crystal	symmetry	case	method	remark	highest zone-center phonon [cm-1]	measured
trigonal NiSnS<sub>2</sub> (nickel tin sulfide)	P-3m1	-	MACE-MPA-0 (machine-learned potential)	without LO-TO splitting	228	-
β-MgCl2	P-3m1	+0.5% biaxial strain in the (0001) plane	PBEsol+D3(BJ)	without LO-TO splitting	368	-
trigonal MgZn<sub>2</sub>O<sub>3</sub> (magnesium zinc oxide)	P-3m1	pressure: 9 GPa	PBE	without LO-TO splitting	577	-
orthorhombic intermetallic ScCu<sub>6</sub>Al<sub>6</sub>	Immm	-	PET-OMAD-S (machine-learned potential)	without LO-TO splitting	357	-
InGa3P4	R3m	+3% biaxial strain in the (0001) plane	PBEsol	without LO-TO splitting	366	-
monoclinic ZnTiO<sub>3</sub> (zinc titanium oxide)	C2/m	-	MACE-MPA-0+D3(BJ) (machine-learned potential)	without LO-TO splitting	720	-
LiGaO2	P4/mmm	-0.8% uniaxial strain along [001]	LDA	without LO-TO splitting	721	-
trigonal SbBP<sub>2</sub>	P3m1	-	PET-MAD-S 1.6 (machine-learned potential)	without LO-TO splitting	647	-
cubic perovskite PbSnO<sub>3</sub>	-	-	PBE+rVV10L	without LO-TO splitting	655	-
rutile TiO<sub>2</sub>	P4<sub>2</sub>/mnm	-	PBE	without LO-TO splitting	769	highest zone-centre phonon = 826 cm⁻¹ (rutile, Raman-active B2g mode)
PdCu7In4	P-3m1	-	PET-OMat-S (machine-learned potential)	without LO-TO splitting	183	-
hexagonal intermetallic MoSn<sub>2</sub>	P6<sub>2</sub>22	(0001)-plane biaxial strain: -0.8%	SevenNet-l3i5 (machine-learned potential)	doubtful: it relaxed to a cell whose proportions differ from the given one's by over 8%; without LO-TO splitting	182	-
cubic Sr<sub>2</sub>CaMoO<sub>6</sub> (strontium calcium molybdenum oxide)	Fm-3m	-	SevenNet-0 (machine-learned potential)	without LO-TO splitting	814	-
monoclinic Co<sub>3</sub>Bi<sub>2</sub>P<sub>2</sub> (cobalt bismuth phosphide)	C2/m	-	MACE-MPA-0 (machine-learned potential)	without LO-TO splitting	339	-
tetragonal Pb<sub>2</sub>SeTe	P4/mmm	-	PBEsol	without LO-TO splitting	87	-
Hf2WMoN4	P4mm	-	PET-OMat-S (machine-learned potential)	without LO-TO splitting	590	-